wurtzite GaN with Sc on 37.5% of the cation sites, stress-free, one quasi-random Ga30Sc18N48 cell by r2SCAN+rVV10 -> effective CN of Ga 4.0, average bond length of Ga 1.962 Å, effective CN of Sc 4.0, average bond length of Sc 2.077 Å, effective CN of N 3.9, average bond length of N 1.997 Å
amorphous In-Ga-Zn oxide (In:Ga:Zn = 5:1:3), O atom (bonded to 2 In and 2 Zn at 1.95 to 2.20 Å), defect-free, quenched sample 4 by LAK on r2SCAN geometries (remark: such values missed their lab check; a learned potential made the glass) -> C_Q(¹⁷O) -1.72 MHz
pair of neutral In and I atoms in vacuum, lowest state identified, atoms colliding head-on, vs. initial relative kinetic energy by scalar-relativistic Hartree-Fock (remark: not checked against measurements) -> classical turning point at 1000 eV 0.738 Å, classical turning point at 3000 eV 0.531 Å
amorphous oxide with a metal composition of In:Ga:Zn = 3:1:2, In atom (bonded to 6 O at 2.14 to 2.37 Å), pristine, quenched model 5 by HSE06 on r2SCAN geometries (remark: such values missed their lab check, which had only other elements; a learned potential made the glass; the sign means little, as η is near 1) -> C_Q (e²qQ/h) of ¹¹⁵In -194 MHz
bare W(110), reaction HfCp(NMe2)3 → Hf(C5H5)(NMe2)2* + NMe2* (HfCp(NMe2)3 = (cyclopentadienyl)tris(dimethylamido)hafnium) at a full inhibitor layer of diethyl sulfide (bound by Et2S → C2H5S* + C2H5*; 2.7 per nm²), 1.48 nm² cell, gas at 10 Pa by transition-state theory on optB88-vdW//r2SCAN+rVV10 (remark: not checked against measurements; a product has no bond to the surface, and might desorb; from a constrained structure, not a true saddle; the inhibitors move aside, over an unknown barrier; the product can fall back, so it assumes a further step that takes 1 s; with estimated vibrations) -> log10 of the net rate per site in s⁻¹ at 150 °C, ignoring competing reactions -32.4, log10 of the net rate per site in s⁻¹ at 250 °C, ignoring competing reactions -30.0, log10 of the net rate per site in s⁻¹ at 350 °C, ignoring competing reactions -28.4
aqueous reaction Si(NH2)2(OH)-NHSiH3 + F⁻ + NH4⁺ (Si–N cleavage, silicon nitride cluster model), 3 extra explicit H2O, [preassociated etchant] = 1 M, associative mechanism by LC-ωPBE-D3(BJ)/SMD//B3LYP-D4 (remark: this method missed its lab check; the change with temperature is unreliable; probably overstates the barrier, as another protonated group would leave first; ωB97M-V's Si-N barriers are far below those from measured etch rates) -> log10 k (Eyring, per bond, k in s⁻¹, 80 °C, 1 M preassociated etchant) 4.3
tetragonal (P42/nmc) Hf0.5Zr0.5O2 with Sn on 6.25% of the cation sites and uncompensated vacancies on 1.56% of the O sites, stress-free, one quasi-random Hf15Zr15Sn2O63 cell by r2SCAN+rVV10 (remark: not checked against measurements) -> shortest axis of the pseudocubic unit cell 5.069 Å, intermediate axis length of the pseudocubic unit cell 5.070 Å, longest pseudocubic lattice parameter 5.209 Å
CaSi in Cmcm, orthorhombic, point defect Si_i by r2SCAN (remark: not checked against measurements; uses lower magnetic states in which it wasn't relaxed) -> defect formation energy (effective), E_f^eff, for the on-stoichiometry crystal at 300 °C 2.56 eV
in-plane diffusion of H in the Σ = 7 (321)[-111] symmetric tilt grain boundary of Rh (fcc) by RPBE (remark: the same calculation in r2SCAN missed its lab check) -> Q along [-111] (formation + migration) 0.13 eV, Q along [1-45] (formation + migration) 0.23 eV, minimum activation energy over directions, referenced to bulk diffusion -0.25 eV, Qgb,min − Q_bulk + E_seg -0.46 eV
the reaction Al(CH2CHCH2)(CH3)* → Al(CH3)* + CH2CHCH2* on Al/Ir-terminated IrAl(110) by RPBE//rev-vdW-DF2 (remark: this method puts whole depositions too far uphill) -> ΔE of reaction with adsorbates at infinite separation -0.64 eV
an extra Li atom in amorphous Ga2O3, charge +1, mean over cells by r2SCAN (remark: not checked against measurements; a learned potential made the glass) -> diffusion barrier for 10 Å of travel starting at the global-minimum site 1.87 eV
monoclinic HfO2 in P2_1/c, monoclinic, point defect Co_i, μ_tot(q = 0) = 1 μB, μ_tot(q = -1) = 0 μB by r2SCAN (remark: the host also self-traps holes; such energies were too low in their lab check) -> vertical transition energy for radiative hole capture, initial charge state -1 3.06 eV